Simulation summary

## Pd8AuSn6 (R-3)
r²SCAN results
ε$_{2}$^inter(0.5 eV): 62
ε$_{2}$^inter(0.75 eV): 43
ε$_{2}$^inter(1 eV): 42
ε$_{2}$^inter(1.25 eV): 27
ε$_{2}$^inter(1.5 eV): 16
ε$_{2}$^inter(2 eV): 12

## Rh$_{2}$IrGa$_{3}$ (P4/mmm, No. 123)
r²SCAN results
ε$_{2}$^inter(0.5 eV): 17
ε$_{2}$^inter(0.75 eV): 19
ε$_{2}$^inter(1 eV): 23
ε$_{2}$^inter(1.25 eV): 22
ε$_{2}$^inter(1.5 eV): 17
ε$_{2}$^inter(2 eV): 15

## In$_{5}$Te (Cm, No. 8)
r²SCAN results
ε$_{2}$^inter(0.5 eV): 91
ε$_{2}$^inter(0.75 eV): 75
ε$_{2}$^inter(1 eV): 65
ε$_{2}$^inter(1.25 eV): 51
ε$_{2}$^inter(1.5 eV): 39
ε$_{2}$^inter(2 eV): 23

## SrPt$_{3}$ (R$\bar{3}$m, No. 166)
r²SCAN results
ε$_{2}$^inter(0.5 eV): 65
ε$_{2}$^inter(0.75 eV): 45
ε$_{2}$^inter(1 eV): 44
ε$_{2}$^inter(1.25 eV): 37
ε$_{2}$^inter(1.5 eV): 36
ε$_{2}$^inter(2 eV): 22

## Ir$_{2}$ZrGa (I4/mmm, No. 139)
r²SCAN results
ε$_{2}$^inter(0.5 eV): 1.6
ε$_{2}$^inter(0.75 eV): 3.5
ε$_{2}$^inter(1 eV): 4.7
ε$_{2}$^inter(1.25 eV): 8.2
ε$_{2}$^inter(1.5 eV): 11
ε$_{2}$^inter(2 eV): 15

## TiV3Ru4 (Pmmm)
r²SCAN results
ε$_{2}$^inter(3 eV): 31
ε$_{2}$^inter(5 eV): 14

## Ba$_{2}$CuAu$_{6}$Bi (C2/m, No. 12)
r²SCAN results
ε$_{2}$^inter(0.5 eV): 45
ε$_{2}$^inter(0.75 eV): 29
ε$_{2}$^inter(1 eV): 29
ε$_{2}$^inter(1.25 eV): 31
ε$_{2}$^inter(1.5 eV): 30
ε$_{2}$^inter(2 eV): 16

## LaMgAgGa (F$\bar{4}$3m, No. 216)
r²SCAN results
ε$_{2}$^inter(0.5 eV): 6.7
ε$_{2}$^inter(0.75 eV): 14
ε$_{2}$^inter(1 eV): 23
ε$_{2}$^inter(1.25 eV): 27
ε$_{2}$^inter(1.5 eV): 34
ε$_{2}$^inter(2 eV): 20

## Nb$_{4}$Re (R$\bar{3}$m, No. 166)
r²SCAN results
ε$_{2}$^inter(0.5 eV): 106
ε$_{2}$^inter(0.75 eV): 74
ε$_{2}$^inter(1 eV): 44
ε$_{2}$^inter(1.25 eV): 31
ε$_{2}$^inter(1.5 eV): 28
ε$_{2}$^inter(2 eV): 24

## Ag4Zn4In (I4/mmm)
r²SCAN results
ε$_{2}$^inter(0.5 eV): 34
ε$_{2}$^inter(0.75 eV): 32
ε$_{2}$^inter(1 eV): 33
ε$_{2}$^inter(1.25 eV): 32
ε$_{2}$^inter(1.5 eV): 21
ε$_{2}$^inter(2 eV): 13

## Ca2LaZn2 (P4/mbm)
r²SCAN results
ε$_{2}$^inter(0.5 eV): 49
ε$_{2}$^inter(0.75 eV): 38
ε$_{2}$^inter(1 eV): 29
ε$_{2}$^inter(1.25 eV): 26
ε$_{2}$^inter(1.5 eV): 20
ε$_{2}$^inter(2 eV): 14

## Sr2AgAu (Amm2)
r²SCAN results
ε$_{2}$^inter(0.5 eV): 21
ε$_{2}$^inter(0.75 eV): 40
ε$_{2}$^inter(1 eV): 26
ε$_{2}$^inter(1.25 eV): 17
ε$_{2}$^inter(1.5 eV): 12
ε$_{2}$^inter(2 eV): 9.2

## YPdPtAl (P$\bar{3}$m1, No. 164)
r²SCAN results
ε$_{2}$^inter(3 eV): 9.9
ε$_{2}$^inter(5 eV): 5.8

## Ni$_{8}$GaB$_{2}$ (C2/m, No. 12)
r²SCAN results
ε$_{2}$^inter(3 eV): 9.5
ε$_{2}$^inter(5 eV): 8.1

## BaPt$_{6}$Ga$_{4}$ (P$\bar{6}$m2, No. 187)
r²SCAN results
ε$_{2}$^inter(0.5 eV): 54
ε$_{2}$^inter(0.75 eV): 32
ε$_{2}$^inter(1 eV): 28
ε$_{2}$^inter(1.25 eV): 25
ε$_{2}$^inter(1.5 eV): 32
ε$_{2}$^inter(2 eV): 20

## WNi$_{3}$Rh (P2$_{1}$/m, No. 11)
r²SCAN results
ε$_{2}$^inter(0.5 eV): 107
ε$_{2}$^inter(0.75 eV): 68
ε$_{2}$^inter(1 eV): 48
ε$_{2}$^inter(1.25 eV): 45
ε$_{2}$^inter(1.5 eV): 41
ε$_{2}$^inter(2 eV): 36